DFT results

bcc Mo Σ13(431)[-111] symmetric tilt GB with Mg solute, 0.99 solute atoms per nm² by DFT-PBEsol (remark: the same calculation in r2SCAN missed its lab check) -> energy change on moving the solute from its most stable bulk Mo site to the most stable segregation site (negative if bound) -0.42 eV